Simulation summary

the 6-cation-layer α-Al₂O₃(112̄0) slab (corundum, R3̄c) in vacuum (indices for (a, b, c) = (4.8, 4.8, 13.0) Å, 4 H₂O(ads) per 36 Å² on each side) was studied in one-shot HSE06 on r2SCAN+rVV10 orbitals and geometries (remark: not checked against measurements), where its E − E(bulk R3̄c corundum + free H₂O) at 0 K equals -46.3 meV per cation.